Computed values

formula & symmetry & case & theory & band gap of the bands used, in HSE06 with spin-orbit coupling [eV] \\
\hline
monoclinic ordered SiTe0.5S0.5 & Cc, no. 9 & temperature: 900, bands: hse06, carriers: holes, doping: 19 & r2SCAN's bands fitted to HSE06's (with spin-orbit coupling) & 1.05 \\